Computed values

## tetragonal ordered W₀.₅Mo₀.₅O₃ in P4mm, neutral oxygen monovacancy (next to 1 W), 32-site supercell
AM05 results
remark: doubtful
total spin magnetic moment of the cell: 0.038 μB

## rhombohedral Ni₄AuCuSn₂ in R3̄m, aluminum substitutional on nickel (next to 3 Au, 1 Cu, 6 Ni and 4 Sn), 1 of 16 replaced
DFT-PBEsol results
a-axis lattice constant: 4.246 Å
lattice constant c: 21.18 Å
mean dopant-site bond length (CN = 14): 2.857 Å
volume change per atom: 1.719 %

## orthorhombic CoFe in Cmme, (010) facet, film thickness 8.1 Å
DFT-PBE results
surface energy γ: 2.28 J/m2

## Ta2O5 in Cmmm, neutral Ta vacancy, under +1.5% of biaxial strain in the (001) plane, 42-atom cell
DFT-PBE results
remark: doubtful
total spin magnetic moment of the cell: 4.988 μB
maximum local spin moment: 1.157 μB